{"compound": "Rb₂Y₂Te₃Se", "space_group": "P3m1", "method": "r2SCAN+rVV10", "mean electron mass [electron masses]": 0.54}
{"compound": "BaIn(BO₃)F₂", "space_group": "P6₃/m", "method": "r²SCAN", "mean electron mass [electron masses]": 0.52}
{"compound": "LiHCl₂", "space_group": "Cm", "method": "r2SCAN+rVV10", "mean electron mass [electron masses]": 0.49}
{"compound": "NH₄NO₃", "space_group": "P4̄2₁m", "method": "r2SCAN+rVV10", "mean electron mass [electron masses]": 2.40}